First-principles data

rhombohedral La4Ag3In in R-3m by DFT-r2SCAN → mean Bader charge (La) 1.29 e, mean Bader charge (Ag) -1.28 e, mean Bader charge (In) -1.29 e
monoclinic Rb2Zn3O4 in C2/c by DFT-r2SCAN → mean Bader charge (Rb) 0.82 e, mean Bader charge (Zn) 1.22 e, mean Bader charge (O) -1.33 e
PbGaF5 in I4/m by DFT-r2SCAN → mean Bader charge (Pb) 1.67 e, mean Bader charge (Ga) 2.21 e, mean Bader charge (F) -0.78 e
orthorhombic YMgInGa in Pmmm by DFT-r2SCAN → mean Bader charge (Y) 1.39 e, mean Bader charge (Mg) 1.36 e, mean Bader charge (In) -1.35 e, mean Bader charge (Ga) -1.39 e
Mg2PtGa3 in P63/mmc by DFT-r2SCAN → mean Bader charge (Mg) 1.61 e, mean Bader charge (Pt) -2.06 e, mean Bader charge (Ga) -0.39 e
tetragonal ZrIn2Al in P4/mmm by DFT-r2SCAN → mean Bader charge (Zr) 1.07 e, mean Bader charge (In) -0.47 e, mean Bader charge (Al) -0.12 e
orthorhombic Ca3Ni6Sb4As2 in Immm by DFT-r2SCAN → mean Bader charge (Ca) 1.42 e, mean Bader charge (Ni) -0.22 e, mean Bader charge (Sb) -0.45 e, mean Bader charge (As) -0.59 e
rhombohedral K2BiGaI6 in R3 by r2SCAN+rVV10 → mean Bader charge (K) 0.85 e, mean Bader charge (Bi) 1.17 e, mean Bader charge (Ga) 0.59 e, mean Bader charge (I) -0.58 e
Cu5Zn3 in Cmmm by DFT-r2SCAN → mean Bader charge (Cu) -0.11 e, mean Bader charge (Zn) 0.18 e
rhombohedral LaFeO3 by r2SCAN+U → mean Bader charge (La) 2.15 e, mean Bader charge (Fe) 1.89 e, mean Bader charge (O) -1.35 e
C11H14N2O7S in P21 by r2SCAN+rVV10 → mean Bader charge (C) 0.58 e, mean Bader charge (H) 0.17 e, mean Bader charge (O) -1.24 e, mean Bader charge (N) -1.32 e, mean Bader charge (S) 2.61 e
MnPd14In in P4/mmm by DFT-r2SCAN → mean Bader charge (Mn) 0.98 e, mean Bader charge (Pd) -0.13 e, mean Bader charge (In) 0.89 e